rearranged form of bare C54-TiSi2(001), after adsorbing 7.7 Cl per nm², 1.57 nm² cell; r2SCAN+rVV10 (remark: a rebuilt layer, which a real surface needn't reach); initial-state mean Bader charge of the surface silicon atoms that go on to bond 1 added Cl: -0.60 e; mean Bader charge of surface Si bonded to 1 added Cl, after modification: -0.04 e; mean length of the intact back bonds to Si, Ti before the modification (surface Si bonded to 1 Cl of the added atoms): 2.599 Å; mean length of the intact back bonds to Si, Ti after the modification (surface Si bonded to 1 Cl of the added atoms): 2.673 Å
Si(111) terminated with 1 ML H (one per top Si atom) and loaded with 2.6 HF/nm², 1.15 nm² cell; r2SCAN+rVV10 (remark: a rebuilt layer, which a real surface needn't reach); initial-state mean Bader charge of the surface silicon atoms that go on to bond 1 added H: 0.45 e; mean Bader charge of surface Si bonded to 1 added H, after modification: 1.14 e; avg. Si-Si back bond length, surface before modification, intact bonds, surface Si with 1 added H: 2.350 Å; dbb(Si–Si), mean over intact back bonds, after modification, surface Si bonded to 1 added H: 2.340 Å
fluorinated bixbyite In2O3(111), with 3.4 bridging F per nm², after replacing 2.3 O per nm² by 2 F each, 1.78 nm² cell; r2SCAN+rVV10 (remark: a rebuilt layer, which a real surface needn't reach); initial-state mean Bader charge of the surface indium atoms that go on to bond 1 added F: 1.95 e; mean Bader charge of surface In bonded to 1 added F, after modification: 2.00 e; initial average length of the back bonds to fluorine and oxygen left intact by the modification, for surface indium that binds 1 of the introduced fluorine atoms: 2.184 Å; bond distance averaged over the intact back bonds from surface In carrying 1 added F to its F and O neighbors, after modification: 2.184 Å
initially clean monoclinic ZrO2(-111) with 10.5 HCl per nm² adsorbed, 1.33 nm² cell; r2SCAN+rVV10 (remark: a rebuilt layer, which a real surface needn't reach); initial-state mean Bader charge of the surface oxygen atoms that go on to bond 1 added H: -1.36 e; mean Bader charge of surface O bonded to 1 added H, after modification: -1.34 e; pre-modification average O–Zr back-bond distance (bonds that remain unbroken) at surface O sites that bind 1 added H: 2.212 Å; dbb(O–Zr), mean over intact back bonds, after modification, surface O bonded to 1 added H: 2.273 Å
fluorinated MgO (111) facet (13.1 bridging F/nm² before exchange) that has lost 2.2 O/nm² and gained 2 F for every O lost, 0.92 nm² cell; r2SCAN+rVV10 (remark: a rebuilt layer, which a real surface needn't reach); initial-state mean Bader charge of the surface magnesium atoms that go on to bond 1 added F: 1.75 e; mean Bader charge of surface Mg bonded to 1 added F, after modification: 1.76 e; initial average length of the back bonds to fluorine and oxygen left intact by the modification, for surface magnesium that binds 1 of the introduced fluorine atoms: 2.072 Å; bond distance averaged over the intact back bonds from surface Mg carrying 1 added F to its F and O neighbors, after modification: 2.065 Å
initially bare m-HfO2(-111) at an oxygen replacement density of 5.3 nm⁻², with 2 F taking the place of each O, 1.31 nm² cell; r2SCAN+rVV10; initial-state mean Bader charge of the surface hafnium atoms that go on to bond 2 added F: 2.69 e; mean Bader charge of surface Hf bonded to 2 added F, after modification: 2.76 e; pre-modification average Hf–O back-bond distance (bonds that remain unbroken) at surface Hf sites that bind 2 added F: 2.119 Å; dbb(Hf–O), mean over intact back bonds, after modification, surface Hf bonded to 2 added F: 2.128 Å
initially bare amorphous InGaZnO4, after adsorbing 5.2 H per nm², 1.16 nm² cell; r2SCAN+rVV10 (remark: a rebuilt layer, which a real surface needn't reach; one patch of a glass that a learned potential made); initial-state mean Bader charge of the surface gallium atoms that go on to bond 1 added H: 1.92 e; mean Bader charge of surface Ga bonded to 1 added H, after modification: 1.68 e; pre-modification average Ga–O back-bond distance (bonds that remain unbroken) at surface Ga sites that bind 1 added H: 1.865 Å; dbb(Ga–O), mean over intact back bonds, after modification, surface Ga bonded to 1 added H: 1.894 Å
initially bare InP(110), after adsorbing 8.2 F per nm², 1.47 nm² cell; r2SCAN+rVV10 (remark: a rebuilt layer, which a real surface needn't reach); initial-state mean Bader charge of the surface indium atoms that go on to bond 1 added F: 0.90 e; mean Bader charge of surface In bonded to 1 added F, after modification: 1.22 e; pre-modification average In–P back-bond distance (bonds that remain unbroken) at surface In sites that bind 1 added F: 2.538 Å; dbb(In–P), mean over intact back bonds, after modification, surface In bonded to 1 added F: 2.557 Å
initially bare diamond(100), with symmetric dimers (2×1), after adsorbing 1.0 O per nm², 1.01 nm² cell; r2SCAN+rVV10 (remark: r2SCAN+rVV10's magnetism here may be an artefact); initial-state mean Bader charge of the surface carbon atoms that go on to bond 1 added O: -0.04 e; mean Bader charge of surface C bonded to 1 added O, after modification: 0.39 e; avg. C-C back bond length, surface before modification, intact bonds, surface C with 1 added O: 1.469 Å; dbb(C–C), mean over intact back bonds, after modification, surface C bonded to 1 added O: 1.508 Å
rearranged amorphous SiO2 surface with free OH at an adsorbed HCl coverage of 5.5 nm⁻², 1.45 nm² cell; r2SCAN+rVV10 (remark: a rebuilt layer, which a real surface needn't reach; one patch of a glass that a learned potential made); mean Bader charge before the modification, lifted surface O bonded to 2 H of the added atoms: -1.67 e; ⟨q_Bader⟩ after modification, lifted surface O bonded to 2 added H: -1.19 e
H-covered Al(111) at a coverage of 7.3 H atoms/nm², starting from the clean surface, 0.83 nm² cell; r2SCAN+rVV10 (remark: a rebuilt layer, which a real surface needn't reach); mean Bader charge before the modification, lifted surface Al bonded to 4 H of the added atoms: 0.01 e; ⟨q_Bader⟩ after modification, lifted surface Al bonded to 4 added H: 2.29 e; avg. d(Al–Al) of intact backbonds before modification (lifted surface Al bound to 4 added H): 2.820 Å; mean Al–Al back-bond length after modification (intact bonds, lifted surface Al bound to 4 added H): 3.021 Å
Br-covered Cu(111) at a coverage of 13.7 Br atoms/nm², starting from the clean surface, 0.66 nm² cell; r2SCAN+rVV10 (remark: a rebuilt layer, which a real surface needn't reach); mean Bader charge before the modification, lifted surface Cu bonded to 3 Br of the added atoms: -0.03 e; ⟨q_Bader⟩ after modification, lifted surface Cu bonded to 3 added Br: 0.65 e; avg. d(Cu–Cu) of intact backbonds before modification (lifted surface Cu bound to 3 added Br): 2.518 Å; mean Cu–Cu back-bond length after modification (intact bonds, lifted surface Cu bound to 3 added Br): 2.440 Å
initially bare Ru(0001), after adsorbing 4.0 Br per nm², 0.76 nm² cell; r2SCAN+rVV10; initial-state mean Bader charge of the surface ruthenium atoms that go on to bond 1 added Br: -0.06 e; mean Bader charge of surface Ru bonded to 1 added Br, after modification: 0.07 e; avg. Ru-Ru back bond length, surface before modification, intact bonds, surface Ru with 1 added Br: 2.656 Å; dbb(Ru–Ru), mean over intact back bonds, after modification, surface Ru bonded to 1 added Br: 2.660 Å
RuAl(110) slab, initially bare, with I surface coverage of 12.0 atoms per square nanometre, 1.00 nm² cell; r2SCAN+rVV10 (remark: a rebuilt layer, which a real surface needn't reach; r2SCAN+rVV10's magnetism here may be an artefact); initial-state mean Bader charge of the surface aluminum atoms that go on to bond 1 added I: 1.72 e; mean Bader charge of surface Al bonded to 1 added I, after modification: 1.98 e; pre-modification average Al–Ru back-bond distance (bonds that remain unbroken) at surface Al sites that bind 1 added I: 2.573 Å; dbb(Al–Ru), mean over intact back bonds, after modification, surface Al bonded to 1 added I: 2.535 Å